First-principles data

Within LAK on r²SCAN geometries, an O atom (of a hydroxyl; neighbours Zn at 2.01 Å (which has 5 O), Zn at 2.15 Å (5 O), In at 2.19 Å (6 O); H at 0.965 Å; 0.96 Å from the defect) at interstitial H (charge -1; as a hydroxyl; nearest metals Zn at 2.4 Å, In at 2.5 Å, Zn at 2.8 Å, Zn at 2.8 Å and Zn at 2.9 Å) in a-InZnO (In:Zn = 2:1) (remark: such values missed their lab check; a learned potential made the glass; it may ionize in a larger cell; metals trap two of the electrons, and in HSE06 such forms are almost never as stable as charge +1; includes a lasting rearrangement of the glass) is found to have a quadrupole coupling C_Q of ¹⁷O of -7.92 MHz and a field-gradient asymmetry η of 0.40.

An O atom (bonded to 2 In and 1 Ga; 3.93 Å from the defect) at an O vacancy (charge 0; the missing O was bonded to 2 In and 1 Ga; nearest metals In at 1.3 Å, In at 1.9 Å, Ga at 2.6 Å, Zn at 3.1 Å and In at 3.9 Å) in amorphous In-Ga-Zn oxide (In:Ga:Zn = 4:1:1) was studied in r2SCAN meta-GGA (remark: such values missed their lab check; a learned potential made the glass; the sign means little, as η is near 1), where its quadrupole coupling C_Q of ¹⁷O equals 3.15 MHz and its field-gradient asymmetry η equals 0.97.

An O atom (bonded to 1 In and 2 Ga at 1.78 to 2.09 Å) in amorphous multicomponent oxide with In, Ga and Zn cations in a mole ratio of 3:2:1 (non-defective cell, melt-quench realization 8) was studied in r²SCAN with semicore states (remark: such values missed their lab check; a learned potential made the glass), where its quadrupole coupling C_Q of ¹⁷O equals 5.04 MHz.

Within LAK on r²SCAN geometries, an O atom (bonded to 2 In and 2 Ga; 3.26 Å from the defect) at interstitial H (charge +1; as a hydroxyl; nearest metals Ga at 2.4 Å, Zn at 2.5 Å, In at 2.9 Å, Zn at 3.0 Å and Ga at 3.3 Å) in melt-quenched amorphous InGaZnO4 (quench rate 3 K/ps) (remark: such values missed their lab check; a learned potential made the glass; the sign means little, as η is near 1) is found to have a quadrupole coupling C_Q of ¹⁷O of 2.29 MHz.

Within r2SCAN meta-GGA, an O atom (bonded to 3 Ga; 2.58 Å from the defect) at an O vacancy holding one H (charge +1; as H on metal; the missing O was bonded to 1 In and 3 Ga; nearest metals Ga at 1.9 Å, Ga at 2.1 Å, Ga at 2.5 Å, In at 2.5 Å and Ga at 3.2 Å) in amorphous multicomponent oxide with In, Ga and Zn cations in a mole ratio of 1:4:1 (remark: such values missed their lab check; a learned potential made the glass) is found to have a quadrupole coupling C_Q of ¹⁷O of 5.34 MHz and a field-gradient asymmetry η of 0.12.

Within r2SCAN meta-GGA, an O atom (bonded to 2 In and 2 Zn; 3.06 Å from the defect) at interstitial H (charge -1; as a hydroxyl; nearest metals Zn at 2.3 Å, Zn at 2.6 Å, In at 2.7 Å, In at 2.9 Å and In at 2.9 Å) in amorphous multicomponent oxide with In, Ga and Zn cations in a mole ratio of 5:1:6 (remark: such values missed their lab check; a learned potential made the glass; it may ionize in a larger cell; metals trap two of the electrons, and in HSE06 such forms are almost never as stable as charge +1; includes a lasting rearrangement of the glass) is found to have a quadrupole coupling C_Q of ¹⁷O of 4.39 MHz and a field-gradient asymmetry η of 0.24.

Within r2SCAN meta-GGA, an O atom (bonded to 3 Ga and 1 Zn; to 3 Ga without the defect; 3.60 Å from the defect) at interstitial H (charge -1; as a hydroxyl; nearest metals Ga at 2.3 Å, Zn at 2.4 Å, Zn at 2.6 Å, Zn at 2.7 Å and Zn at 3.0 Å) in a-GaZnO (Ga:Zn = 1:2) (remark: such values missed their lab check; a learned potential made the glass; metals trap two of the electrons, and in HSE06 such forms are almost never as stable as charge +1; includes a lasting rearrangement of the glass) is found to have a quadrupole coupling C_Q of ¹⁷O of 3.84 MHz and a field-gradient asymmetry η of 0.55.

Within HSE06 on r²SCAN geometries, an O atom (bonded to 3 Ga; 3.73 Å from the defect) at an O vacancy holding two H (charge 0; as two H on metals; the missing O was bonded to 3 Ga; nearest metals Ga at 2.0 Å, Ga at 2.1 Å, Ga at 2.5 Å, Ga at 3.4 Å and In at 3.5 Å) in a-InGaO (In:Ga = 1:5) (remark: such values missed their lab check; a learned potential made the glass) is found to have a quadrupole coupling C_Q of ¹⁷O of 6.03 MHz.

An O atom (bonded to 1 Ga and 2 Zn; 2.68 Å from the defect) at an O vacancy (charge 0; the missing O was bonded to 1 In and 2 Ga; nearest metals Ga at 1.6 Å, Ga at 1.6 Å, In at 2.9 Å, Ga at 3.1 Å and Zn at 3.1 Å) in amorphous multicomponent oxide with In, Ga and Zn cations in a mole ratio of 1:2:1 was studied in HSE06 on r²SCAN geometries (remark: such values missed their lab check; a learned potential made the glass), where its quadrupole coupling C_Q of ¹⁷O equals 5.76 MHz.

Within r²SCAN with semicore states, an O atom (bonded to 3 Ga at 1.82 to 2.00 Å) in a-Ga2O3 (non-defective cell, melt-quench realization 5) (remark: such values missed their lab check; a learned potential made the glass) is found to have a quadrupole coupling C_Q of ¹⁷O of 5.99 MHz.

Within HSE06 on r²SCAN geometries, an O atom (bonded to 4 In; 3.28 Å from the defect) at interstitial H (charge -1; as H on metal; nearest metals In at 1.8 Å, In at 1.9 Å, Ga at 2.8 Å, In at 3.1 Å and In at 3.4 Å) in a-InGaO (In:Ga = 3:1) (remark: such values missed their lab check; a learned potential made the glass; usually not the lowest form at this charge) is found to have a quadrupole coupling C_Q of ¹⁷O of 3.04 MHz.

An O atom (bonded to 1 In, 1 Ga and 1 Zn at 1.81 to 2.10 Å) in amorphous multicomponent oxide with In, Ga and Zn cations in a mole ratio of 2:3:1 (non-defective cell, melt-quench realization 3) was studied in r²SCAN with semicore states (remark: such values missed their lab check; a learned potential made the glass), where its quadrupole coupling C_Q of ¹⁷O equals 6.14 MHz.

An O atom (bonded to 2 In and 1 Ga at 1.87 to 2.14 Å) in amorphous In-Ga-Zn oxide (In:Ga:Zn = 5:1:3) (defect-free, quenched sample 6) was studied in r²SCAN with semicore states (remark: such values missed their lab check; a learned potential made the glass), where its quadrupole coupling C_Q of ¹⁷O equals 2.93 MHz.

Within LAK on r²SCAN geometries, an O atom (bonded to 3 In and 1 Zn; to 2 In and 2 Zn without the defect; 2.68 Å from the defect) at an O vacancy with one H 2.2 Å away (charge -1; as H on metal; the missing O was bonded to 2 In and 1 Zn; the metals nearest to the vacant site are In at 1.6 Å, In at 1.8 Å, Zn at 2.3 Å, In at 3.2 Å and In at 3.3 Å) in amorphous In-Zn oxide (In:Zn = 1:1) (remark: such values missed their lab check; a learned potential made the glass; the structure isn't a minimum in HSE06; it may ionize in a larger cell; metals trap two of the electrons, and in HSE06 such forms are almost never as stable as charge +1) is found to have a quadrupole coupling C_Q of ¹⁷O of 2.33 MHz.

An O atom (bonded to 2 Ga and 1 Zn; 2.37 Å from the defect) at interstitial H (charge -1; as a hydroxyl; nearest metals Ga at 2.4 Å, Ga at 2.5 Å, Ga at 2.6 Å, Ga at 2.8 Å and Zn at 3.0 Å) in amorphous Ga-Zn oxide (Ga:Zn = 2:1) was studied in LAK on r²SCAN geometries (remark: such values missed their lab check; a learned potential made the glass; metals trap two of the electrons; includes a lasting rearrangement of the glass), where its quadrupole coupling C_Q of ¹⁷O equals 5.99 MHz.

Within HSE06 on r²SCAN geometries, an O atom (bonded to 1 Ga and 2 Zn; 2.85 Å from the defect) at interstitial H (charge +1; as a hydroxyl; nearest metals Zn at 2.5 Å, Zn at 2.5 Å, Zn at 2.6 Å, Ga at 3.1 Å and In at 3.6 Å) in amorphous In-Ga-Zn oxide (In:Ga:Zn = 1:3:6) (remark: such values missed their lab check; a learned potential made the glass; includes a lasting rearrangement of the glass) is found to have a quadrupole coupling C_Q of ¹⁷O of 5.22 MHz.